At the r²SCAN level, SnNi6Co [No. 187] shows a cobalt 3d occupation number per atom of 7.6, an occupied Co 3d band centre relative to EF of -2.98 eV, a nickel 3d occupation number per atom of 8.9, an occupied Ni 3d band centre relative to EF of -2.14 eV, a tin 5s occupation number per atom of 1.4 and an occupied Sn 5s band centre relative to EF of -9.07 eV. At the r2SCAN+rVV10 level, In2GaPuI6 [R3] shows an enthalpy of formation of -0.8 eV/atom.